* the reaction IrO* → Ir* + O* on Ir(211): harmonic transition-state theory on rev-vdW-DF2 (remark: this method missed its lab check on barriers; the barrier may be too low, as DFT didn't follow the whole path) log10 of the forward rate constant in s⁻¹ (200 °C) 0.6, log10 of the forward rate constant in s⁻¹ (300 °C) 2.7, log10 of the forward rate constant in s⁻¹ (400 °C) 4.1, log10 of the backward rate constant in s⁻¹ (300 °C, per site at unit coverages) 3.9
* the product complex of the gas-phase abstraction Nb(CH3)3Cl2 + SiH3 → Nb(CH3)3Cl + SiH3Cl, doublet: PBE0-D3(BJ)//ωB97X-D3(BJ) (remark: not checked against measurements) enthalpy at 298 K relative to the separated reactants -56.6 kJ/mol
* alpha-quartz SiO2 (P3221), C on O's site next to C on Si's site, charge 0, atom: Si with 3 O at 1.62 to 1.64 Å and 1 C at 1.88 Å, 1.3 Å from the defect: r2SCAN ΔSCF (remark: such values missed their lab check; the frozen core may make Si's shifts 10 to 20% too large) core-level Si 2p binding-energy shift (relative to the perfect crystal) -0.54 eV, initial-state part of the Si 2p shift (relative to the perfect crystal) -0.21 eV, final-state (screening) part of the Si 2p shift (relative to the perfect crystal) -0.33 eV
* W(110) (clean surface), reaction HfCl4 → HfCl3* + Cl* at a full inhibitor layer of (dimethylamino)dimethyl(octyl)silane (bound by SiMe2(nOct)(NMe2) → SiC11H26N* + CH3*; 1.3 per nm²), less one molecule per cell,, surface cell area 1.48 nm², p = 10 Pa: transition-state theory on optB88-vdW//r2SCAN+rVV10 (remark: not checked against measurements; with estimated vibrations) log10 of the rate constant of the reaction from the adsorbed state in s⁻¹ (250 °C) 12.9
* oxygen vacancy near the a-Al2O3/a-InGa3Zn2O8 interface, 1.3 Å into the amorphous Al2O3 from interface 2, total charge +2, reaction: H in the O vacancy + H on a nearby anion → the vacancy + H2: r2SCAN + transition-state theory with a kT/h prefactor (remark: one path at one site in one model; not checked against measurements) log10 of the zero-point-corrected reverse rate per second (at 125 °C) 7.5, log10 of the zero-point-corrected reverse rate per second (at 400 °C) 9.9
* thermal ALD of WSi2 on Si-terminated tetragonal WSi2(112) from W(CH3)6, then Si3H8, doses: 10 Pa for 2 s then 100 Pa for 10 s, with 5 s purges: a mean-field microkinetic model on r2SCAN+rVV10//rev-vdW-DF2 (worse than guessing on published processes) (remark: this model missed its lab check; growth from the precursor alone may be false; the model has no sink for the precursor's carbon, so any that stays limits growth; saturation is unsure, as dense layers rebuild the surface; self-limited growth, with solid SiC favoured; the precursor alone deposits more if its residues can form a compound; growth that counts as self-limited may still rise with the dose) net Si growth per cycle (300 °C) 4.4 atoms/nm², net W growth per cycle (300 °C) 2.2 atoms/nm², net Si growth per cycle (400 °C) 11 atoms/nm², net W growth per cycle (400 °C) 5.6 atoms/nm²
* bare cubic TaN(100), distorted, reaction MoO2Cl2 → MoO2Cl* + Cl*, 1.54 nm² supercell: r2SCAN+rVV10 (remark: not checked against measurements; a structure isn't fully relaxed; the ideal slab's distortion is peculiar to this cell; the product is barely a minimum) reaction energy (from the separated reactants to the adsorbed products) -5.95 eV
* LiSr2Ge3 (No. 69), r²SCAN geometry, a < b < c setting: DFT (PBEsol) ballistic conductance per area (across the (111) plane) 0.119 ×10¹⁵ S/m²
* bond-breaking step that turns adsorbed Al(CH3)I2 into adsorbed Al(CH3)I plus iodine adatom on Al/Sc-terminated Al3Sc(111): rev-vdW-DF2 Al-I distance in the transition state (breaking bond) 3.43 Å, magnitude of the transition state's imaginary frequency (rigid slab) 62 cm-1, net Bader charge on the adsorbate in the transition state -1.04 e, zero-point correction to the forward barrier -0.01 eV
* metal–insulator–metal stack of o-Hf0.5Zr0.5O2 with W(001) as both electrodes, Hf atom (bonded to 4 O at 2.08 to 2.24 Å and 1 W at 2.80 Å; 2.5 Å into the orthorhombic Hf0.5Zr0.5O2 from the electrode's outer plane that the polarization points towards) in a stack: PBEsol ΔSCF on r2SCAN geometries (remark: atoms' shifts narrowly missed their lab check; one small model of the interface; a final state screened by an electron from the metal, up to 1 eV under the poorly screened one; the oxide's binding energies are probably too high) difference of the Hf 4f binding energy from that of gaseous HfF4 (the solid's counted from the Fermi level, and the gas's from the vacuum level) -9.28 eV
* the reaction Hacac* → acac* + H* on Ni/Si-terminated NiSi(111), Hacac: acetylacetone (enol), acac: acetylacetonate: harmonic transition-state theory on r2SCAN+rVV10//rev-vdW-DF2 (remark: the same calculation in rev-vdW-DF2 missed its lab check on barriers) log10 of the forward rate constant in s⁻¹ (200 °C) 10.7, log10 of the forward rate constant in s⁻¹ (300 °C) 11.3, log10 of the forward rate constant in s⁻¹ (400 °C) 11.7, log10 of the backward rate constant in s⁻¹ (300 °C, per site at unit coverages) -0.2, log10 of the reaction probability per collision from the gas (300 °C) 0.0
* wz-AlN with Hf and compensating vacancies on 6.25% and 2.08% of the cation lattice sites, respectively, (0001) film, in-plane biaxial strain +3%, a single quasi-random Al44Hf3N48 configuration: r2SCAN meta-GGA (remark: not checked against measurements) static permittivity perpendicular to c (at fixed strain) 8.79, static permittivity along c (at fixed strain) 10.96
* Y + Sb system (two neutral atoms in free space), lowest-lying state found, unrestricted orbitals: scalar-relativistic r2SCAN expectation value of S² (0.3 Å apart) 2.01, expectation value of S² (0.35 Å apart) 6.01, expectation value of S² (0.4 Å apart) 6.01, expectation value of S² (0.45 Å apart) 1.08, expectation value of S² (0.5 Å apart) 12.02, expectation value of S² (0.6 Å apart) 2.01
* wurtzite-type ZnO, (0001) layer biaxially strained by 0%: DFT-LDA (remark: the same calculation in r2SCAN+rVV10 missed its lab check) optical permittivity perpendicular to c 5.05, optical permittivity along c 5.11
* the gas-phase reaction Al(CH3CH(CH2)CH3)2Cl → Al(CH3CH(CH2)CH3)(CH3CHCH2)Cl + CH3: ωB97M-V//PBE0-D3(BJ) (remark: not checked against measurements) reaction enthalpy at 298 K 326.3 kJ/mol
* bare Mo(110) slab, Cl atom (bonded to 3 Mo of the surface) of reacted HCl (split into Cl (on Mo) and H (on Mo)), surface coverage 0.89 nm⁻²: RPBE ΔSCF on r2SCAN+rVV10 geometries (remark: not checked against measurements; other products may be lower) core-level Cl 2p3/2 binding-energy shift (relative to Cl bonded to H in gaseous HCl, after adding the adsorbate-free surface's work function) -3.53 eV